DFT results

a collision-limit estimate on r²SCAN-D4//PBE0-D3(BJ) predicts that the gas-phase reaction ZnH(NEtMe) → Zn(NEtMe) + H (remark: not checked against measurements) has a log₁₀ of the upper-bound high-pressure-limit rate coefficient in s⁻¹ at 200 °C of -19.9, a log₁₀ of the upper-bound high-pressure-limit rate coefficient in s⁻¹ at 300 °C of -13.5 and a log₁₀ of the upper-bound high-pressure-limit rate coefficient in s⁻¹ at 400 °C of -9.0.
a collision-limit estimate on CCSD(T)//PBE0-D3(BJ) gives the gas-phase reaction GeMe3(Me-amd) → GeMe3 + Me-amd (Me-amd: N,N'-dimethylacetamidinato) (remark: not checked against measurements; the program warned about an electronic state) a log₁₀ of the upper-bound high-pressure-limit rate coefficient in s⁻¹ at 200 °C of -19.1, a log₁₀ of the upper-bound high-pressure-limit rate coefficient in s⁻¹ at 300 °C of -12.2 and a log₁₀ of the upper-bound high-pressure-limit rate coefficient in s⁻¹ at 400 °C of -7.4.